Formula; Space group; Theory; Result
BeF₄Ge; R3; HSE06+D3; "calculated least direct gap 6.70 eV; density 3.04 g/cm³"
LaSe₂Tl; I4₁/amd; HSEsol; volume 30.0 Å³/atom